Within HSE06 hybrid DFT, the (111) surface of ZrCoBi [F-43m] (ending in Bi over Co, from the bulk band edges) is found to have an IP of 5.01 eV.
A (100)-oriented surface of Ag1 Mo3 O14 P2 [P2_1/m, monoclinic] (Ag-terminated, with O beneath) was studied in r2SCAN+U, where its local magnetic moment of the topmost Mo atoms equals 0.06 Bohr magnetons.
The titanium-fluorine pair (Ti_Al–F_O) in alpha-aluminium oxide [R-3c, rhombohedral] was studied in HSE06 hybrid DFT, where its pairing energy for (F_O–Ti_Al) (q = +2) formed from F_O (q = +1) + Ti_Al (q = +1) (> 0 is attractive) equals -0.52 eV, its pairing energy for (F_O–Ti_Al) (q = +1) formed from F_O (q = +1) + Ti_Al (q = 0) (> 0 is attractive) equals 0.08 eV, its pairing energy for (F_O–Ti_Al) (q = 0) formed from F_O (q = +1) + Ti_Al (q = -1) (> 0 is attractive) equals 0.84 eV and its pairing energy for (F_O–Ti_Al) (q = -2) formed from F_O (q = -1) + Ti_Al (q = -1) (> 0 is attractive) equals 0.83 eV.
A (010)-oriented surface of Na2 O7 Te1 U1 [Ama2, orthorhombic] (terminated by half a plane of Na2Te2, with O and 2 O beneath, from the bulk band edges) was studied in HSE06 hybrid DFT, where its E_vac − E_CBM equals 2.36 eV.
Within r2SCAN+rVV10 with HSE06 band edges, F on Te's site in Hg2ZnTe3 [Cc] (site 4a at 0.12 0.43 0.36, in the growth that favours it most) (remark: further charges may be stable) is found to have a formation energy (E_F = E_g/2) of 1.34 eV.
Within HSE06 hybrid DFT, the random-alloy phase of Ge0.5Sn0.5Se [Pnma, orthorhombic] is found to have a band gap to the lowest conduction state at the zone centre (Γ) of 1.32 eV, a conduction band edge near k = (0, 0.43, 0.1) relative to the VBM of 1.40 eV, a conduction band edge near k = (0, 0.31, 0.23) relative to the VBM of 1.44 eV and a conduction band edge near k = (0, 0, 0.16) relative to the VBM of 1.44 eV.
The (001) surface of LiLa2HO3 [Immm] (ending in O over La) was studied in r2SCAN meta-GGA, where its surface energy equals 1.08 J/m².
The beryllium-arsenic pair (Be_Ga–As_N) in gallium(III) nitride was studied in HSE06 hybrid DFT (remark: As_N–Be_Ga(+4) can rearrange into a lower defect; As_N–Be_Ga(+4) has rearranged away from the named sites; As_N–Be_Ga(+4) may not be converged; As_N–Be_Ga can rearrange into a lower defect), where its pairing energy for E_F at the VBM (> 0 is attractive) equals 2.62 eV.
Hf1 N2 Sc1 [P4/mmm, tetragonal] was studied in r2SCAN meta-GGA, where its nearest-neighbour bond length d(Hf–N) equals 2.25 Å and its nearest-neighbour bond length d(Sc–N) equals 2.25 Å.
Within r2SCAN+U, a (1-10)-oriented surface of F4 Mn1 Sn1 [P-1, triclinic] (terminated by half a plane of Sn2F2, with F beneath) is found to have a local magnetic moment of the topmost Mn atoms of 4.18 Bohr magnetons.
Within r2SCAN+rVV10, C21H14NOP [P2_1, monoclinic] is found to have an energy above the convex hull of 221 meV/atom, an E_coh of 5.42 eV atom⁻¹ and a crystal density of 1.39 g/cc.
Within r2SCAN+rVV10, the random-alloy phase of WTe1.267Se0.733 [P6_3/mmc, hexagonal] is found to have a mixing enthalpy ΔH_mix of 17.4 meV/atom, a regular-solution interaction parameter of 0.112 eV per shared site, a crystal density of 9.29 g/cc and an excess volume relative to Vegard's law of 1.1 %.
Within HSE06 hybrid DFT, interstitial H in BaZn2O3 [Immm] is found to have a charge-state transition level (+/-) referenced to the VBM of 2.91 eV and a charge-state transition level (+/-) under the CBM of 0.25 eV.
Within r2SCAN with HSE06 band edges, a missing scandium atom in Cu1 S2 Sc1 [P3m1, trigonal] (remark: further charges may be stable) is found to have a charge-state transition level (+/3-) referenced to the VBM of 0.30 eV and a charge-state transition level (+/3-) under the CBM of 1.59 eV.
Hydrogen at an interstitial site in Mg1 O3 Zn2 [Imm2, orthorhombic] was studied in r2SCAN with HSE06 band edges, where its charge-state transition level (+/0) referenced to the VBM equals 3.14 eV and its charge-state transition level (+/0) under the CBM equals 0.06 eV.
Within r2SCAN+U, a (01-1)-oriented surface of Ca1 Co1 O8 P2 Sr1 [P-1, triclinic] (terminated by 2 O, with O beneath) is found to have a local magnetic moment of the topmost Co atoms of 2.53 Bohr magnetons.